{"compound": "NaNO2", "space_group": "Imm2", "method": "PBEsol", "lowest optical phonon frequency at Γ (imaginary shown as negative) [cm-1]": 129.0}
{"compound": "C3 Cd2", "space_group": "C2/m", "system": "at the lattice parameters of Mg2C3", "method": "PBEsol", "remark": "without LO-TO splitting", "highest Γ-point phonon frequency [cm-1]": 1721}